Simulation summary

the Wannier-Mott model (on r²SCAN's masses and permittivity) gives MgZn2Se3 in No. 9 (remark: by the Wannier-Mott model) a computed exciton binding energy included in the optical gap of 0.05 eV. r²SCAN, from the optical spectrum predicts that Ta2Ni3Si in No. 194 has an intraband plasma frequency of 3.42 eV. DFT-HSE06 gives CdNi2TeO6 in No. 146 (remark: without scattering by spins) a κL along a at 300 K (HSE06, BTE) of 5.72 W/mK, a κ_lat along the b axis at 300 K from the phonon Boltzmann equation in HSE06 of 5.72 W/mK, a lattice thermal conductivity along the c axis at 300 K (BTE, HSE06) of 5.42 W/mK, a κL,avg (300 K, isotopically pure, BTE, HSE06) of 5.69 W/mK and a lattice thermal conductivity along the most conductive direction at 300 K from the Boltzmann transport equation with HSE06 of 5.72 W/mK. r²SCAN's bands fitted to HSE06's (with spin-orbit coupling) predicts that CdInSbTe in No. 31 (temperature: 600, bands: hse06, carriers: electrons, doping: 19) has a HSE06+SOC band gap of the bands used of 0.65 eV.